First-principles data

formula, symmetry, method, B0 [GPa]
YB3O6, P-1, r2SCAN+rVV10, 121
Hf5Mo3O19, P-1, r²SCAN, 116
MgZn2Te3O12, P4/m, GGA-PBEsol, 77
SrPbHfGeO6, F-43m, r²SCAN, 184
Ni2IrPt2, P6_3/mmc, r²SCAN, 245
CuHg2GaS4, I-4, r²SCAN, 70
La12CuIr5O36, P-1, r²SCAN, 82
Sr8Cu4(AsO4)7(CO3)F, Pm, r2SCAN+U, 63
Cu3AsS4, P-43m, r²SCAN, 80
GeTa4S8, P6_3/mmc, r2SCAN+rVV10, 68
Gd6Al9SiO23N, C2, r²SCAN, 185
Li3SF, Pm-3m, r²SCAN, 57